Task: estimate the rev-vdW-DF2//r2SCAN+rVV10 result for the reaction CH3* + H* → CH4(g) (recombinative desorption) at facing atoms of two dimer rows (Ge-CH3 and Ge-H) on otherwise adsorbate-free Ge(001)-(2×1) (A = 2.56 nm² per surface cell) (remark: not checked against measurements).
Answer: ΔE to the non-interacting products (reaction energy) 0.20 eV, surface reaction energy excluding product desorption 0.05 eV and ΔE_des of the gaseous product 0.14 eV

Task: estimate the r2SCAN+rVV10//rev-vdW-DF2 result for F transfer from adsorbed SiFI2 to the Ni/Si-terminated NiSi(010) surface (unit cell with b < a < c) to give SiI2* and F* (remark: not checked against measurements).
Answer: reaction energy with each species adsorbed separately -0.94 eV

Q: What does rev-vdW-DF2 give for the reaction CH3CH2OH* + F* → CH3CH2O* + HF* on Rh(111) precovered with 9.9 F per nm² (in-plane cell area 1.01 nm²) (remark: not checked against measurements; an adsorbed state may be short-lived)?
A: The reaction energy with each species adsorbed separately is -0.44 eV.

Q: What does RPBE//r2SCAN+rVV10 give for the reaction NH2* + MeOH → OMe* + NH3 (surface group's replacement) on amorphous Si2N2O with 1.7 NH2, 3.4 OH and 3.4 NH per nm² (in-plane supercell area of 1.18 nm²) (remark: not checked against measurements; its edge-sharing tetrahedra may be unusually reactive; one patch of a glass that a learned potential made)?
A: The reaction energy from separated reactants to separated products is -0.26 eV, the E(adsorbed products before desorption) − E(separated reactants) is -0.16 eV and the energy required to desorb the gaseous product is -0.10 eV.

Task: estimate the RPBE//rev-vdW-DF2 result for the reaction CH3CCH3* → CH3CCH2* + H* on Mo/Si-terminated tetragonal MoSi2(110) (remark: not checked against measurements).
Answer: reaction energy with each species adsorbed separately 0.15 eV

Q: What does optB88-vdW//rev-vdW-DF2 give for CO_ad → Cad + O_ad on the (100) surface of Ir (remark: not checked against measurements)?
A: The reaction energy with each species adsorbed separately is 0.81 eV.

Task: estimate the optB88-vdW//rev-vdW-DF2 result for the reaction Al(N(CH3)2)(dmap)* → Al(dmap)* + N(CH3)2* on Al/Cu-terminated θ-CuAl2(101) (dmap: 1-dimethylamino-2-propoxide) (remark: this method puts whole depositions too far uphill).
Answer: reaction energy with each species adsorbed separately 0.11 eV

Task: estimate the r2SCAN+rVV10 result for the reaction F* + H* → HF(g) (recombinative desorption) at the two atoms of one dimer (Si-F and Si-H) on otherwise saturated Cl/Si(001)-(2×1) surface (in-plane supercell area of 2.36 nm²) (remark: not checked against measurements).
Answer: energy of reaction including desorption of the gaseous product 3.24 eV, surface reaction energy before desorption of the gaseous product 2.71 eV and energy required to desorb the gaseous product 0.53 eV

Task: estimate the optB88-vdW//rev-vdW-DF2 result for the reaction CH3CH2OH* → CH2CH2OH* + H* on Mo(110) precovered with 1.1 PhMe per nm² (1.75 nm² cell) (remark: not checked against measurements).
Answer: reaction energy with each species adsorbed separately -0.46 eV

Task: estimate the r2SCAN+rVV10//rev-vdW-DF2 result for the elementary step CHCHCCC* → C2H2* + CCC* on CoSi2(110) with mixed Co/Si termination (remark: not checked against measurements).
Answer: reaction energy with each species adsorbed separately 1.05 eV

Q: What does RPBE//rev-vdW-DF2 give for the reaction Sc(cyclo[CCHCHCHCH])* → Sc* + cyclo[CCHCHCHCH]* on Sc/Si-terminated ScSi(010) (axes c < a < b) (remark: this method puts whole depositions too far uphill)?
A: The reaction energy with each species adsorbed separately is 1.32 eV.

Task: estimate the r2SCAN+rVV10//rev-vdW-DF2 result for the reaction Al(EtCp)Cl* → AlCl* + (EtCp)* on Al-terminated Ni2Al3(10-11) (remark: this method puts whole depositions too far uphill).
Answer: reaction energy with each species adsorbed separately -0.65 eV

Q: What does r2SCAN+rVV10 give for the reaction Si-O + NH3 → Si-NH2 + H-O of one molecule with one Si-O bond in La2Si2O7 with an amorphous structure (one scissile bond (1.63 Å, chosen for a low TS), attacked Si center bound to 4 O, leaving-group O to 1 Si and 2 La at 100° and 130° to the scissile bond) (remark: this method missed its lab check on reaction energies; a learned potential made the glass; other bonds change too; the search is unsure in glasses with a metal; includes a lasting rearrangement of the glass)?
A: The reaction energy relative to the gas-phase molecule and the pristine glass (negative = exothermic) is -0.29 eV.

Q: What does r2SCAN+rVV10 give for the reaction Si-Si + HCl → Si-Cl + H-Si of one molecule with one Si-Si bond in silicon-rich amorphous SiN:H network in which H makes up 13% of the atoms (Si52N56H16 cell) (cleaving one typical 2.28 Å bond, attacked Si center with 2 N and 2 Si ligands, leaving Si with 2 N and 2 Si, angles to the bond at the leaving atom 86°, 102° and 119°) (remark: this method missed its lab check on reaction energies; the glass is a bond-switching model; other bonds change too; the attacked bond doesn't fully break)?
A: The reaction energy relative to the gas-phase molecule and the pristine glass (negative = exothermic) is 0.67 eV.

Task: estimate the rev-vdW-DF2 on r2SCAN+rVV10 geometries result for the reaction Ti-O + H2 → Ti-H + H-O of one molecule with one Ti-O bond in SrTiO3 with an amorphous structure (at one 1.8 Å bond picked as typical, with the attacked Ti bonded to 4 O, and the leaving O to 1 Ti and 4 Sr at angles of 83°, 86°, 106° and 120° to the bond) (remark: the same calculation in r2SCAN+rVV10 missed its lab check on reaction energies; a learned potential made the glass; other bonds change too; the search is unsure in glasses with a metal; reducing the cations instead may be far more favourable; the attacked bond doesn't fully break).
Answer: reaction energy relative to the gas-phase molecule and the pristine glass (negative = exothermic) 1.50 eV

Task: estimate the r2SCAN+rVV10 result for the reaction Si-O + NH3 → Si-NH2 + H-O of one molecule with one Si-O bond in Hf2Si2O5N2 with an amorphous structure (single reactive Si–O bond (1.59 Å, chosen for low TS energy), attacked Si coordinated to 3 O and 1 N, leaving O coordinated to 1 Si and 1 Hf, making 132° with the bond) (remark: this method missed its lab check on reaction energies; a learned potential made the glass; other bonds change too; the search is unsure in glasses with a metal).
Answer: reaction energy relative to the gas-phase molecule and the pristine glass (negative = exothermic) -0.04 eV